[DFT-HSE06] amorphous In-Ga-Zn-O (In:Ga:Zn = 3:1:1), O vacancy (charge +1; the missing O was bonded to 2 In and 2 Zn; nearest metals Zn at 1.7 Å, In at 2.1 Å, Zn at 2.3 Å, In at 2.4 Å and In at 3.8 Å) (remark: not checked against measurements; a learned potential made the glass; it may ionize in a larger cell): energy relative to the mean of the two neighbouring charge states (positive if this form is never stable) = 0.39 eV
[DFT-r2SCAN] amorphous Ga-Zn oxide (Ga:Zn = 1:2), O atom (bonded to 3 Ga; 3.67 Å from the defect) at interstitial H (charge -1; as a hydroxyl; nearest metals Ga at 2.3 Å, Ga at 2.5 Å, Ga at 2.6 Å, Zn at 3.1 Å and Zn at 3.1 Å) (remark: not checked against measurements; a learned potential made the glass; metals trap two of the electrons, and in HSE06 such forms are almost never as stable as charge +1; without the cell's charged background, about 0.2 eV higher per unit of positive charge; with the core hole its sign may differ): initial-state O 1s binding-energy shift (relative to its element's mean in the defect-free film) = -0.06 eV, initial-state O 1s binding-energy shift (relative to the same atom without the defect) = -0.03 eV
[RPBE//r2SCAN+rVV10] W(110) with 3.5×10¹⁴ cm⁻² Cl adsorbed on the terrace, etch step *WOCl3 + *Cl → WOCl4(g) (the W is an adatom, and takes Cl from the terrace), 1.13 nm^2 surface supercell (remark: not checked against measurements; the initial surface has a lower form): reaction energy (to the separated products) = 2.98 eV
[optB88-vdW//rev-vdW-DF2] Co(cyclo[CCHCHCHCH])Cp adsorbed on Co(0001) (remark: the same calculation in rev-vdW-DF2 missed its lab check): formation energy (against Co(s), CH4(g) and H2(g)) = 9.98 eV
[DFT (LDA)] wurtzite GaN alloyed with Sc at 50% of the cation sites, (0001) growth plane, +3% biaxial strain, disorder represented by a single quasi-random Ga₂₄Sc₂₄N₄₈ supercell (remark: not checked against measurements): electromechanical coupling kt² = 43.1 %
[r2SCAN ΔSCF on r2SCAN+rVV10 geometries] clean RuAl(110) surface, surface Ru atom (bonded to H, 6 Al and 4 Ru; level with the adsorbate-free surface's top heavy atom; one of 2 alike) beside reacted SiH3(NMe2) (split into C2H7NSi (on Al and Ru) and 2 × H (on Ru)), at a coverage of 1.00/nm² (remark: its lab check passed, but had no case like this; its calibration, in a metal, may not carry over; other products may be lower): core-level Ru 3d5/2 binding energy (from the Fermi level, calibrated to one measured line) = 278.65 eV
[LAK + Boltzmann transport] L10 TiAl(111) with one adsorbed Cl atom per cell, surface unit cell of area 111 Å² (remark: the same calculation in r2SCAN missed its lab check on pure metals): diffuseness 1 - p of electron scattering (share of drift momentum lost, 0 if specular) = 0.818, added resistivity times thickness per surface of a thick film (averaged over current directions) = 14.91 μΩ cm nm, added resistivity times thickness per surface of a thick film (current along [1-10]) = 11.60 μΩ cm nm, added resistivity times thickness per surface of a thick film (current along [11-2]) = 18.22 μΩ cm nm, diffuse-scattering cross-section per defect = 1.2 Å², rise in resistivity times thickness over the clean surface's, scaled to one defect per nm² = 0.22 μΩ cm nm
[ωB97M-V//ωB97X-D3(BJ)] gas-phase protolysis Ir(acac)(cod) + HI → Ir(cod)I + Hacac, Hacac: acetylacetone (enol), acac: acetylacetonate, cod: 1,5-cyclooctadiene: Eckart tunneling factor at the highest transition state (100 °C) = 1, Eckart tunneling factor at the highest transition state (200 °C) = 1, Eckart tunneling factor at the highest transition state (300 °C) = 1, Eckart tunneling factor at the highest transition state (400 °C) = 1